Calculated properties

compound	space group	theory	result
ZnBe2Sr3Si3 (0 1 0) surface	Cmcm	DFT-r2SCAN	WF 3.41 eV
Hg2AgBS4	I-42m	DFT-r2SCAN	signed distance to the hull of all other phases (positive above) 40 meV/atom